formula	space group	case	theory	remark	result
Cu2HfAs2	P-3m1	S substituting for As, 1 in 18	r2SCAN+SOC	doubtful: it includes the strain energy of another functional's geometry	substitution energy -0.15 eV
Mn	R-3m	(0001) surface, 9.9 Å film	MEAM (force field)	-	surface energy 1.34 J/m2
Co$_2$Sn$_4$Zn	R-3m	neutral zinc-on-tin antisite defect (9-fold site), simulation box of 28 atoms	HSE06	-	density of states within about 0.4 eV of the Fermi level 0.406 states/eV per atom
AuCCoY$_2$	Cmmm	-	PBEsol	-	density of states within about 0.4 eV of the Fermi level 0.470 states/eV per atom
Sc3CoIn	P63/mmc	Fe substituting for Co, 1 in 6	PBEsol	-	substitution energy 0.54 eV
Mo$_3$Ta$_5$	C2/m	(010) surface, 6.4 Å slab	r²SCAN	-	density of states within about 0.2 eV of the Fermi level 1.058 states/eV per atom
LaMg$_8$Sb$_6$	R-3	substitutional bismuth impurity at the antimony site, 1 out of 12	PBEsol	-	density of states within about 0.4 eV of the Fermi level 0.218 states/eV per atom
HfPt$_4$Se$_{10}$	P-3m1	neutral selenium self-interstitial, simulation box of 45 atoms	r2SCAN+D3(BJ)	-	largest shift of a host atom 0.716 Å
TaNbO5	Pmc21	-	MACE-MPA-0 (machine-learned potential)	-	formation energy -2.81 eV/atom
AgAlS$_4$Zn$_2$	I-42m	substitutional gold impurity at the zinc site, 1 out of 8	HSE12s	-	calculated widest gap near the Fermi level 2.233 eV; calculated gap between filled and empty levels 0.536 eV; net spin moment of the cell 1 μB; largest spin moment on one atom 0.288 μB
CdAs2	I4122	Ta substituting for Cd, 1 in 8	TASK	-	calculated gap between filled and empty levels 0.000 eV
Ag$_2$CaSe$_4$Te	Imma	(110) surface, 5.7 Å slab	r2SCAN+rVV10	-	ionization energy 5.27 eV
K2MgGeSe4	I-42m	(100) surface, 11.9 Å film	SCAN	-	ionization energy 6.03 eV
AgH3NBr	P21/m	(010) surface, 11.8 Å film	rev-vdW-DF2	-	calculated smallest direct gap 2.382 eV
Zr2PtSi2	Immm	(100) surface, 5.7 Å film	PET-MAD-S 1.6 (machine-learned potential)	-	surface energy 2.37 J/m2
Co3Cu2	R-3m	-	MEAM (force field)	-	shear modulus (Hill average) 68.93 GPa; Young's modulus (Hill average) 185.0 GPa; elastic constant C11 305.0 GPa; elastic constant C12 146.9 GPa; elastic constant C13 141.3 GPa; elastic constant C33 285.2 GPa